a-SiO₂ (4.1 OH/nm²) after the reaction O-H* + Ru(tmm)(CO)₃ → O-Ru(CO)₃(tmm·H)*, H2 adsorbed, 1.45 nm² surface unit cell
functional: transition-state theory on ωB97M-V//r²SCAN+rVV10
remark: not checked against measurements; one patch of a glass that a learned potential made; the slab has a lower form
log10 of the rate coefficient for molecular desorption in s⁻¹ at 450 °C: 13.2